DFT results

With r²SCAN, we obtain for LaPtCuGa (No. 160) a density of states within about 0.2 eV of the Fermi level of 0.543 states/eV per atom, a mean Fermi velocity of 5.347 10⁵ m/s, a Drude plasma energy (mean over directions) of 4.936 eV, a Drude plasma energy (in the basal plane) of 5.564 eV, a Drude plasma energy (along c) of 3.344 eV and a resistivity times mean free path, ρλ (mean over directions) of 13.65 10⁻¹⁶ Ω m². Calculations on ScAu₃Al₂ (No. 123) with GGA-PBEsol yield a density of states within about 0.2 eV of the Fermi level of 0.417 states/eV per atom, a shear modulus (Hill average) of 29.23 GPa, a Young's modulus (Hill average) of 81.60 GPa, an elastic constant C11 of 145.6 GPa, an elastic constant C12 of 124.5 GPa and an elastic constant C13 of 114.5 GPa. Calculations on Hf4NiZn (Cmmm) (on the lattice of Hf4PdZn) with GGA-PBEsol yield a density of states within about 0.2 eV of the Fermi level of 0.564 states/eV per atom. With optB88-vdW, we obtain for LaPd₂In (No. 166) a density of states within about 0.2 eV of the Fermi level of 0.525 states/eV per atom and a mean Fermi velocity of 5.736 10⁵ m/s. With r2SCAN-L, we obtain for CaNiRuSi₂ (No. 119) a density of states within about 0.2 eV of the Fermi level of 0.371 states/eV per atom. Calculations on Pt₇Ni (No. 225) ((001) plane strained biaxially by +2%, remaining dimensions unchanged) with optB88-vdW yield a density of states within about 0.2 eV of the Fermi level of 1.810 states/eV per atom, a spin polarisation near the Fermi level of -25.39 % and a largest spin moment on one atom of 0.898 μB. Calculations on Hf₂TaRu (No. 123) with LDA yield a density of states within about 0.2 eV of the Fermi level of 0.859 states/eV per atom and a mean Fermi velocity of 4.611 10⁵ m/s. Calculations on RuAgZnSn (F-43m) with WC yield a density of states within about 0.2 eV of the Fermi level of 0.584 states/eV per atom and a mean Fermi velocity of 5.756 10⁵ m/s. Calculations on Nb₆RhNi (No. 200) with LDA yield a density of states within about 0.2 eV of the Fermi level of 0.840 states/eV per atom. Calculations on Al₂B (No. 164) with BEEF-vdW yield a density of states within about 0.2 eV of the Fermi level of 0.419 states/eV per atom and a mean Fermi velocity of 8.871 10⁵ m/s. Calculations on V₂MoS₅Te (No. 156) with LDA yield a density of states within about 0.2 eV of the Fermi level of 0.621 states/eV per atom, a spin polarisation near the Fermi level of -17.11 % and a largest spin moment on one atom of 0.630 μB. Calculations on TiV₂Mo (No. 225) with OFR2 yield a density of states within about 0.2 eV of the Fermi level of 1.766 states/eV per atom and a mean Fermi velocity of 3.530 10⁵ m/s. Calculations on BaPdCuGa (R3m) (+1.5% biaxial strain in the (0001) plane) with r²SCAN yield a density of states within about 0.2 eV of the Fermi level of 0.570 states/eV per atom, a mean Fermi velocity of 5.306 10⁵ m/s, an energy relative to the unstrained cell of 5.008 meV/atom and a mean in-plane stress, positive in tension of 2.336 GPa. Calculations on ScNi₄Al (No. 65) with BEEF-vdW yield a density of states within about 0.2 eV of the Fermi level of 0.600 states/eV per atom. With GGA-PBEsol, we obtain for NiAu (No. 129) a density of states within about 0.2 eV of the Fermi level of 1.067 states/eV per atom, a mean Fermi velocity of 2.356 10⁵ m/s, a spin polarisation near the Fermi level of -63.66 % and a largest spin moment on one atom of 0.527 μB. Calculations on TaMoCuPt (No. 47) (fixed TaMoIrPt cell) with HSE06 yield a density of states within about 0.2 eV of the Fermi level of 0.541 states/eV per atom and a mean Fermi velocity of 5.505 10⁵ m/s. With BEEF-vdW, we obtain for Zr₃S₅Te (No. 156) (ε_[112̄0] = -1.5%, uniaxial) a density of states within about 0.2 eV of the Fermi level of 0.237 states/eV per atom, an energy relative to the unstrained cell of 1.901 meV/atom and a uniaxial stress, positive in tension of -1.398 GPa. With mBEEF, we obtain for ordered Sn₀.₅Ge₀.₅ (No. 186) (ε_[0001] = +0.5%, uniaxial) a density of states within about 0.2 eV of the Fermi level of 0.023 states/eV per atom. Calculations on Cu₂GeSe₂Te (No. 44) with r²SCAN yield a density of states within about 0.2 eV of the Fermi level of 0.049 states/eV per atom. Calculations on TiCu₃Al₂ (No. 123) with HSE06 yield a density of states within about 0.2 eV of the Fermi level of 0.260 states/eV per atom, a spin polarisation near the Fermi level of -0.81 % and a largest spin moment on one atom of 0.803 μB. With rVV10, we obtain for TiAuCl6 (P-1) (on the lattice of ZrAuCl6) a density of states within about 0.2 eV of the Fermi level of 0.362 states/eV per atom, a spin polarisation near the Fermi level of 9.23 % and a largest spin moment on one atom of 0.311 μB. With HSE06, we obtain for CuIr3 (Cmmm) (-2.4% uniaxial strain along [100]) a density of states within about 0.2 eV of the Fermi level of 0.955 states/eV per atom, a mean Fermi velocity of 4.648 10⁵ m/s, an energy relative to the unstrained cell of 8.794 meV/atom and a uniaxial stress, positive in tension of -9.000 GPa. Calculations on Nb2GaC MAX phase (P63/mmc) (+1.5% biaxial strain in the (0001) plane) with mBEEF yield a density of states within about 0.2 eV of the Fermi level of 0.434 states/eV per atom, an energy relative to the unstrained cell of 6.490 meV/atom and a mean in-plane stress, positive in tension of 4.748 GPa. With HSE06, we obtain for RuO₂ (No. 136) (ε_[100] = +1.5%, uniaxial) a density of states within about 0.2 eV of the Fermi level of 0.184 states/eV per atom, an energy relative to the unstrained cell of 1.023 meV/atom and a uniaxial stress, positive in tension of 2.155 GPa. With TM, we obtain for NbCoRuSi₂ (No. 119) a density of states within about 0.2 eV of the Fermi level of 0.587 states/eV per atom. Calculations on TiRhPt (P63/mmc) with revTPSS yield a density of states within about 0.2 eV of the Fermi level of 0.738 states/eV per atom. With HISS, we obtain for Ga₅N₂As₃ (No. 160) (fixed Ga₅N₂P₃ cell) a density of states within about 0.2 eV of the Fermi level of 0.033 states/eV per atom. With r²SCAN, we obtain for Mg₂IrCuN₂ (No. 47) a density of states within about 0.2 eV of the Fermi level of 0.229 states/eV per atom. With GGA-PBEsol, we obtain for Zr₅Te (No. 12) a density of states within about 0.2 eV of the Fermi level of 1.109 states/eV per atom, a shear modulus (Hill average) of 24.84 GPa, a Young's modulus (Hill average) of 68.95 GPa, a Poisson's ratio (Hill average) of 0.388, a longitudinal speed of sound in a polycrystal of 4.289 km/s and a transverse speed of sound in a polycrystal of 1.837 km/s. Calculations on SrCdSi (No. 194) (fixed SrAgSi cell) with GGA-PBEsol yield a density of states within about 0.2 eV of the Fermi level of 0.337 states/eV per atom, a Drude plasma energy (mean over directions) of 2.844 eV, a Drude plasma energy (in the basal plane) of 3.307 eV, a Drude plasma energy (along c) of 1.548 eV, a resistivity times mean free path, ρλ (mean over directions) of 32.14 10⁻¹⁶ Ω m² and a resistivity times mean free path, ρλ (in the basal plane) of 24.79 10⁻¹⁶ Ω m². Calculations on VAgAl₂ (No. 123) with r²SCAN yield a density of states within about 0.2 eV of the Fermi level of 0.335 states/eV per atom, a Drude plasma energy (mean over directions) of 3.825 eV, a Drude plasma energy (in the basal plane) of 3.936 eV, a Drude plasma energy (along c) of 3.593 eV, a resistivity times mean free path, ρλ (mean over directions) of 18.36 10⁻¹⁶ Ω m² and a resistivity times mean free path, ρλ (in the basal plane) of 17.00 10⁻¹⁶ Ω m². With GGA-PBEsol, we obtain for CoMn₃B₂ (No. 42) a density of states within about 0.2 eV of the Fermi level of 1.113 states/eV per atom, a spin polarisation near the Fermi level of 49.49 %, a shear modulus (Hill average) of 145.1 GPa, a Young's modulus (Hill average) of 376.9 GPa, a largest spin moment on one atom of 0.955 μB and a Poisson's ratio (Hill average) of 0.299.